{"formula": "B on Si's site with added H near the interface of HfO2/SiO2 on Si0.75Ge0.25(001) strained to Si", "case": "0.0 Å into the Si0.75Ge0.25 from interface 1, the upper (001) face of Si0.75Ge0.25 against SiO2", "xc": "r²SCAN", "remark": "one site in one model; this method missed its lab check", "Si–H separation at charge state 0 [Å]": 1.488, "harmonic wavenumber of the Si-H stretching vibration for charge state 0 [cm⁻¹]": 2157, "anharmonic ν̃(Si–H) stretch, charge state 0 [cm⁻¹]": 2078, "harmonic Si–deuterium stretch wavenumber, q = 0 [cm⁻¹]": 1552, "anharmonic ν(Si-D), q = 0 [cm⁻¹]": 1511}